Calculations on oxygen vacancy (V_O) in amorphous indium gallium zinc oxide with In:Ga:Zn = 3:1:2 (E_F at the CBM, referenced to ½O₂) with HISS (remark: a learned potential made the glass; not checked against measurements) yield a standard deviation over samples of the formation energy at the most stable site (charge +2) of 0.34 eV and a standard deviation over samples of the formation energy at the most stable site (charge 0) of 0.32 eV.

Calculations on an O vacancy in amorphous Ga-Zn oxide (Ga:Zn = 1:1) (Fermi level at the conduction band minimum, against ½O2) with DD-PBE0 (remark: a learned potential made the glass; not checked against measurements) yield a standard deviation over samples of the formation energy at the most stable site (charge +2) of 0.31 eV and a standard deviation over samples of the formation energy at the most stable site (charge 0) of 0.10 eV.

With HSE06, we obtain for a-InGaZnO₄ containing one V_O (cooling rate = 3 K/ps) (E_F at the CBM, referenced to ½O₂) (remark: a learned potential made the glass; not checked against measurements) a standard deviation over samples of the formation energy at the most stable site (charge +2) of 0.25 eV and a standard deviation over samples of the formation energy at the most stable site (charge 0) of 0.15 eV.

Calculations on H_i in a-In-Ga-Zn-O (In:Ga:Zn = 1:1:2) (E_F at the CBM, referenced to ½H₂) with HSE06 (relaxed in HSE06) (remark: a learned potential made the glass; not checked against measurements) yield a standard deviation over samples of the formation energy at the most stable site (charge +1) of 0.15 eV and a standard deviation over samples of the formation energy at the most stable site (charge -1, counting only the hydride at -1) of 0.22 eV.

Calculations on V_O in amorphous In-Zn-O (In:Zn = 2:1 at. ratio) (E_F at the CBM, referenced to ½O₂) with HISS (remark: a learned potential made the glass; not checked against measurements) yield a standard deviation over samples of the formation energy at the most stable site (charge +2) of 0.23 eV and a standard deviation over samples of the formation energy at the most stable site (charge 0) of 0.18 eV.

Calculations on H_i in a-In-Ga-Zn-O (In:Ga:Zn = 2:1:3) (E_F at the CBM, referenced to ½H₂) with DD-PBE0 (remark: a learned potential made the glass; not checked against measurements) yield a standard deviation over samples of the formation energy at the most stable site (charge +1) of 0.16 eV and a standard deviation over samples of the formation energy at the most stable site (charge -1, counting only the hydride at -1) of 0.14 eV.

With r²SCAN, we obtain for V_O in amorphous In-Ga-O (In:Ga = 1:1 at. ratio) (E_F at the CBM, referenced to ½O₂) (remark: a learned potential made the glass; not checked against measurements) a standard deviation over samples of the formation energy at the most stable site (charge +2) of 0.14 eV and a standard deviation over samples of the formation energy at the most stable site (charge 0) of 0.21 eV.

Calculations on H_i in a-In-Ga-Zn-O (In:Ga:Zn = 2:1:2) (E_F at the CBM, referenced to ½H₂) with DD-PBE0 (remark: a learned potential made the glass; not checked against measurements) yield a standard deviation over samples of the formation energy at the most stable site (charge +1) of 0.15 eV and a standard deviation over samples of the formation energy at the most stable site (charge -1, counting only the hydride at -1) of 0.17 eV.